DFT results

Si2CGe (#186) was studied in revTPSS, where its near-Fermi-level density of states (DOS, window half-width ≈ 0.4 eV) equals 0.195 states/eV per atom.

cobalt metastannate (#148) was studied in rev-vdW-DF2 (remark: doubtful), where its near-Fermi-level density of states (DOS, window half-width ≈ 0.4 eV) equals 0.536 states/eV per atom and its near-E_F spin polarization equals -97.41 %.